orthorhombic SrCO3 (001)/columbite MgNb2O6 (100) interface by r²SCAN+rVV10 with HSE06 band edges => valence band offset E_v(film) − E_v(substrate) -0.0325 eV, conduction band offset E_c(film) − E_c(substrate) 1.19 eV
orthorhombic PdS2 (001)/hexagonal MoSe2 (0001) interface by r²SCAN+rVV10 with HSE06 band edges => valence band offset E_v(film) − E_v(substrate) -0.0160 eV, conduction band offset E_c(film) − E_c(substrate) -0.512 eV
sodalite-type Ca4Al6O13 (100)/cubic NaCl (100) interface by r²SCAN+rVV10 with HSE06 band edges => valence band offset E_v(film) − E_v(substrate) 0.383 eV, conduction band offset E_c(film) − E_c(substrate) -0.706 eV
R-3m SrCN2(01-12) on I-42d AgInTe2(001) by r²SCAN+rVV10 with HSE06 band edges => valence band offset E_v(film) − E_v(substrate) -0.0318 eV, conduction band offset E_c(film) − E_c(substrate) 3.58 eV
tetragonal Ga2AsP (100) [zincblende (110)]/tetragonal ZnGeP2 (110) interface by r²SCAN+rVV10 with HSE06 band edges => valence band offset E_v(film) − E_v(substrate) 0.226 eV, conduction band offset E_c(film) − E_c(substrate) 0.119 eV
rhombohedral Al2O3 (0001)/α-Cr2O3 (0001) interface by r²SCAN+rVV10 with HSE06 band edges => valence band offset E_v(film) − E_v(substrate) -1.59 eV, conduction band offset E_c(film) − E_c(substrate) 2.06 eV
F-43m Li2AgSb(110) on P21/c La2SiO5(010) by r²SCAN+rVV10 with HSE06 band edges => valence band offset E_v(film) − E_v(substrate) 5.12 eV, conduction band offset E_c(film) − E_c(substrate) -0.458 eV
cubic BAs (110)/orthorhombic Zn2SnO4 (010) [spinel (110)] interface by r²SCAN+rVV10 with HSE06 band edges => valence band offset E_v(film) − E_v(substrate) 2.18 eV, conduction band offset E_c(film) − E_c(substrate) 1.12 eV
tetragonal Ba4As2O (001)/tetragonal WO3 (001) interface by r²SCAN+rVV10 with HSE06 band edges => valence band offset E_v(film) − E_v(substrate) 2.33 eV, conduction band offset E_c(film) − E_c(substrate) 1.80 eV
rhombohedral Ge4As2Te7 (0001)/4H-CdBr2 (0001) [4H polytype] interface by r²SCAN+rVV10 with HSE06 band edges => valence band offset E_v(film) − E_v(substrate) 3.61 eV, conduction band offset E_c(film) − E_c(substrate) -0.118 eV
P42/ncm AuBr(001) on F-43m AlSb(110) by r²SCAN+rVV10 with HSE06 band edges => valence band offset E_v(film) − E_v(substrate) -0.963 eV, conduction band offset E_c(film) − E_c(substrate) -0.0132 eV
cubic La2O3 (110)/cubic AlP (110) interface by r²SCAN+rVV10 with HSE06 band edges => valence band offset E_v(film) − E_v(substrate) -2.08 eV, conduction band offset E_c(film) − E_c(substrate) 0.567 eV
R-3m Sb2Te3(0001) on Ama2 Sr2SnS4(100) by r²SCAN+rVV10 with HSE06 band edges => valence band offset E_v(film) − E_v(substrate) 1.17 eV, conduction band offset E_c(film) − E_c(substrate) -2.20 eV
rhombohedral CuGaO2 (01-12)/cubic InAs (100) interface, fit 2 by r²SCAN+rVV10 with HSE06 band edges => valence band offset E_v(film) − E_v(substrate) -0.843 eV, conduction band offset E_c(film) − E_c(substrate) 1.31 eV
cubic K2PdCl6 (111)/tetragonal MgF2 (110) interface by r²SCAN+rVV10 with HSE06 band edges => valence band offset E_v(film) − E_v(substrate) 3.14 eV, conduction band offset E_c(film) − E_c(substrate) -4.35 eV
Fm-3m Mg2Si(111) on Fm-3m Xe(111) by r²SCAN+rVV10 with HSE06 band edges => valence band offset E_v(film) − E_v(substrate) 5.67 eV, conduction band offset E_c(film) − E_c(substrate) -0.765 eV
P42/mnm MgH2(100) on P42/mnm SnO2(110) by r²SCAN+rVV10 with HSE06 band edges => valence band offset E_v(film) − E_v(substrate) 1.06 eV, conduction band offset E_c(film) − E_c(substrate) 3.08 eV
cubic Rb2O (110)/cubic SrTiO3 (100) interface, fit 3 by r²SCAN+rVV10 with HSE06 band edges => valence band offset E_v(film) − E_v(substrate) 0.612 eV, conduction band offset E_c(film) − E_c(substrate) 0.0231 eV
zinc-blende ZnTe (110)/double perovskite Ca3WO6 (001) interface by r²SCAN+rVV10 with HSE06 band edges => valence band offset E_v(film) − E_v(substrate) 2.57 eV, conduction band offset E_c(film) − E_c(substrate) -0.0176 eV
chalcopyrite MgGeAs2 (001)/trigonal BaZnO2 (01-12) interface by r²SCAN+rVV10 with HSE06 band edges => valence band offset E_v(film) − E_v(substrate) 0.923 eV, conduction band offset E_c(film) − E_c(substrate) -1.54 eV
cubic GaSb (110)/half-Heusler YNiSb (110) interface, fit 2 by r²SCAN+rVV10 with HSE06 band edges => valence band offset E_v(film) − E_v(substrate) -0.0591 eV, conduction band offset E_c(film) − E_c(substrate) 0.155 eV
cubic BaSe (100)/trigonal La2O3 (0001) interface by r²SCAN+rVV10 with HSE06 band edges => valence band offset E_v(film) − E_v(substrate) 1.34 eV, conduction band offset E_c(film) − E_c(substrate) -1.27 eV
palmierite-type Ba3V2O8 (0001)/trigonal La2O3 (0001) interface by r²SCAN+rVV10 with HSE06 band edges => valence band offset E_v(film) − E_v(substrate) -0.931 eV, conduction band offset E_c(film) − E_c(substrate) -0.863 eV
tetragonal HfO2 (001)/orthorhombic Si2N2O (110) interface by r²SCAN+rVV10 with HSE06 band edges => valence band offset E_v(film) − E_v(substrate) -1.31 eV, conduction band offset E_c(film) − E_c(substrate) -1.66 eV